DFT results

Formula	System	Functional	Remark	⁶⁷Zn C_Q [MHz]	Asymmetry parameter of the nuclear quadrupole interaction
amorphous In-Ga-Zn oxide (In:Ga:Zn = 1:1:2)	Zn atom (bonded to 4 O; 3.53 Å from the defect) at an O vacancy (charge +2; the missing O was bonded to 1 Ga and 3 Zn; nearest metals Zn at 1.7 Å, Zn at 2.4 Å, Ga at 2.4 Å, Zn at 3.0 Å and Ga at 3.3 Å)	r²SCAN	such values missed their lab check; a learned potential made the glass; includes a lasting rearrangement of the glass	-16.0	0.84